At the r2SCAN level, an O atom (bonded to 3 Ga; 3.00 Å from the defect) at an O vacancy (charge 0; the missing O was bonded to 3 Ga; nearest metals Ga at 1.6 Å, Ga at 1.7 Å, Ga at 1.8 Å, Ga at 3.2 Å and Ga at 3.4 Å) in amorphous Ga2O3 (remark: not checked against measurements; a learned potential made the glass; with the core hole its sign may differ) shows an O 1s BE shift (initial state only) vs. mean O BE of the defect-free film of 0.18 eV and an initial-state O 1s core-level binding energy shift relative to the same atom in the defect-free structure of -0.02 eV. At the r2SCAN level, an O atom (bonded to 1 In and 2 Ga; 3.86 Å from the defect) at interstitial H (charge +1; as a hydroxyl; nearest metals Zn at 2.3 Å, Ga at 2.4 Å, Zn at 2.5 Å, Ga at 2.6 Å and Zn at 3.1 Å) in amorphous oxide with a metal composition of In:Ga:Zn = 1:1:4 (remark: not checked against measurements; a learned potential made the glass; includes a lasting rearrangement of the glass; without the cell's charged background, about 0.2 eV higher per unit of positive charge; with the core hole its sign may differ) shows an O 1s BE shift (initial state only) vs. mean O BE of the defect-free film of -0.09 eV and an initial-state O 1s core-level binding energy shift relative to the same atom in the defect-free structure of -0.08 eV. According to r2SCAN, an O atom (bonded to 1 In and 3 Zn; to 1 In and 2 Zn without the defect; 2.89 Å from the defect) at an O vacancy (charge +2; the missing O was bonded to 2 In and 2 Zn; nearest metals Zn at 2.1 Å, In at 2.2 Å, In at 2.3 Å, Zn at 2.4 Å and Zn at 3.2 Å) in amorphous In-Ga-Zn oxide (In:Ga:Zn = 5:1:6) (remark: not checked against measurements; a learned potential made the glass; without the cell's charged background, about 0.2 eV higher per unit of positive charge; with the core hole its sign may differ) has an O 1s BE shift (initial state only) vs. mean O BE of the defect-free film of 0.07 eV and an initial-state O 1s core-level binding energy shift relative to the same atom in the defect-free structure of 0.48 eV. At the r2SCAN level, an O atom (bonded to 1 Ga and 2 Zn; 2.96 Å from the defect) at an O vacancy (charge +2; the missing O was bonded to 1 In, 1 Ga and 2 Zn; nearest metals Ga at 2.2 Å, Zn at 2.2 Å, Zn at 2.3 Å, In at 2.5 Å and Zn at 2.9 Å) in amorphous In-Ga-Zn oxide (In:Ga:Zn = 1:3:6) (remark: not checked against measurements; a learned potential made the glass; without the cell's charged background, about 0.2 eV higher per unit of positive charge; with the core hole its sign may differ) shows an O 1s BE shift (initial state only) vs. mean O BE of the defect-free film of -0.53 eV and an initial-state O 1s core-level binding energy shift relative to the same atom in the defect-free structure of 0.29 eV. According to r2SCAN, an O atom (bonded to 1 In, 1 Ga and 1 Zn; 3.20 Å from the defect) at an O vacancy (charge +2; the missing O was bonded to 2 Ga and 1 Zn; nearest metals Zn at 2.2 Å, In at 2.5 Å, Ga at 2.7 Å, Ga at 3.0 Å and Zn at 3.2 Å) in amorphous In-Ga-Zn oxide (In:Ga:Zn = 2:3:1) (remark: not checked against measurements; a learned potential made the glass; without the cell's charged background, about 0.2 eV higher per unit of positive charge; with the core hole its sign may differ) has an O 1s BE shift (initial state only) vs. mean O BE of the defect-free film of 0.11 eV and an initial-state O 1s core-level binding energy shift relative to the same atom in the defect-free structure of 0.21 eV. At the r2SCAN level, an O atom (bonded to 1 In and 3 Zn; 2.91 Å from the defect) at interstitial H (charge -1; as H on metal; nearest metals Zn at 1.7 Å, Zn at 1.7 Å, In at 3.2 Å, In at 3.2 Å and Zn at 3.5 Å) in amorphous oxide with a metal composition of In:Ga:Zn = 2:1:2 (remark: not checked against measurements; a learned potential made the glass; usually not the lowest form at this charge; without the cell's charged background, about 0.2 eV higher per unit of positive charge; with the core hole its sign may differ) shows an O 1s BE shift (initial state only) vs. mean O BE of the defect-free film of 0.16 eV and an initial-state O 1s core-level binding energy shift relative to the same atom in the defect-free structure of -0.02 eV. According to r2SCAN, an O atom (bonded to 2 In and 1 Ga; to 1 In and 2 Ga without the defect; 2.55 Å from the defect) at interstitial H (charge +1; as a hydroxyl; nearest metals Ga at 2.5 Å, In at 2.5 Å, Ga at 2.7 Å, In at 2.7 Å and Ga at 3.0 Å) in amorphous indium gallium oxide with an atomic In:Ga ratio of 3:1 (remark: not checked against measurements; a learned potential made the glass; includes a lasting rearrangement of the glass; without the cell's charged background, about 0.2 eV higher per unit of positive charge; with the core hole its sign may differ) has an O 1s BE shift (initial state only) vs. mean O BE of the defect-free film of -0.10 eV and an initial-state O 1s core-level binding energy shift relative to the same atom in the defect-free structure of 0.17 eV. According to r2SCAN, an O atom (of a hydroxyl; neighbours Ga at 1.91 Å (which has 5 O), In at 2.22 Å (5 O), Ga at 2.30 Å (5 O); H at 1.022 Å; 1.02 Å from the defect) at interstitial H (charge +1; as a hydroxyl; nearest metals Ga at 2.3 Å, In at 2.5 Å, In at 2.5 Å, Ga at 2.6 Å and Ga at 2.8 Å) in amorphous In-Ga-Zn oxide (In:Ga:Zn = 1:4:1) (remark: not checked against measurements; a learned potential made the glass; without the cell's charged background, about 0.2 eV higher per unit of positive charge; with the core hole its sign may differ) has an O 1s BE shift (initial state only) vs. mean O BE of the defect-free film of 0.93 eV and an initial-state O 1s core-level binding energy shift relative to the same atom in the defect-free structure of 1.28 eV.